Computed values

Ga4Mg3Rh2 (space group C2/m) by DFT-r2SCAN → free-carrier plasma energy without interband screening 5.87 eV, minimum unscreened plasma energy over polarizations 4.55 eV, lowest plasmon energy ħω_pl 14.82 eV, localised surface plasmon Q factor (−ε1/ε2) for 633 nm light 0.24, solar absorptance of an opaque sample 39 %, visible light transmittance of a 10 nm film 33 %
AlB6Ti2 (space group P6/mmm) by DFT-r2SCAN → free-carrier plasma energy without interband screening 4.31 eV, minimum unscreened plasma energy over polarizations 4.03 eV, lowest plasmon energy ħω_pl 22.85 eV, solar absorptance of an opaque sample 45 %, visible light transmittance of a 10 nm film 21 %, hyperbolic spectral bandwidth Δ(ħω) 0.00 eV